Formula & Space group & System & Functional & Remark & Result \\
\hline
amorphous Al2O3 with 7.2 OH per nm² & - & reaction O-[C4H12NSi]* + MoOF4 → O-MoOF3* + [C4H12NSi]F at a full inhibitor layer of bis(dimethylamino)dimethylsilane (bound by SiMe2(NMe2)2 + H* → SiC4H12N* + C2H7N; 1.8 per nm²), 1.11 nm² cell & optB88-vdW//r2SCAN+rVV10 & not checked against measurements; from a constrained structure, not a true saddle; one patch of a glass that a learned potential made; other bonds change too; the slab has a lower form & apparent activation energy relative to the separated reactants 0.19 eV; activation barrier from the adsorbed state 1.53 eV \\
a-GaZnO (Ga:Zn = 1:2) & - & O atom (bonded to 2 Ga and 2 Zn; 3.71 Å from the defect) at an O vacancy (charge +2; the missing O was bonded to 4 Zn; nearest metals Zn at 2.2 Å, Zn at 2.6 Å, Zn at 3.0 Å, Ga at 3.1 Å and Zn at 3.2 Å) & HSE06 on r2SCAN geometries & such values missed their lab check; a learned potential made the glass & ¹⁷O C_Q 2.17 MHz \\
dissociation of adsorbed Al(N(CH₃)₂)(Cp) into adsorbed Al(N(CH₃)₂) and adsorbed Cp on the Al/Sc-terminated Al₃Sc(111) surface & - & - & harmonic transition-state theory on RPBE//rev-vdW-DF2 & - & log₁₀ of the forward rate constant k_f (s⁻¹) at 200 °C 7.7; log₁₀ of the forward rate constant k_f (s⁻¹) at 300 °C 8.5; log₁₀ of the forward rate constant k_f (s⁻¹) at 400 °C 9.2; log10 of the reverse rate coefficient in s⁻¹ per surface site at 300 °C, for unit coverages of the reacting species 1.6 \\
Ir & Fm-3m & uniaxial strain ⊥ (111), zero transverse strain & DFT-PBEsol & - & true stress at 1.2% tensile strain 8.70 GPa; true stress at 3% tensile strain 20.0 GPa; true stress at 6% tensile strain 34.8 GPa \\
monoclinic HfO₂ & - & interstitial Hf (Hfᵢ), charge +3, spin 1/2, about C1 symmetry, nucleus: Hf with 7 O at 2.06 to 2.19 Å, 3.28 Å from the atom with the most spin & r2SCAN on HSE06 geometries & - & net unpaired spin inside the atomic Voronoi polyhedron 0.006 electrons \\
bare Ge(100), with buckled dimers (p(2×2)) & - & reaction MoO2Cl2 → MoO2Cl* + Cl* (dissociative adsorption), 1.28 nm² cell & RPBE//r2SCAN+rVV10 & not checked against measurements & pre-reaction adsorption energy, negative when bound -0.31 eV; reaction energy from separated reactants to product -0.71 eV; reaction energy at the most stable site found, from separated reactants to product -0.71 eV \\
the aqueous cleavage of the Si-O bond of Si(OH)3-OSi(OH)3 (a cluster model of SiO2) by water (helped by acetic acid) & - & 3 further explicit waters, etchant at 1 mol/L, an alternative to the lowest path found, associative path & ωB97M-V/C-PCM//B3LYP-D4 & this method missed its lab check & maximum Gibbs energy rise from the reactants or any minimum to a later transition state at 25 °C 92.5 kJ mol⁻¹ \\
BH⁻ + Cl dissociation channel of isolated BHCl⁻ & - & - & ωB97M-V//ωB97X-D3(BJ) & not checked against measurements & fragmentation energy at 0 K 4.99 eV \\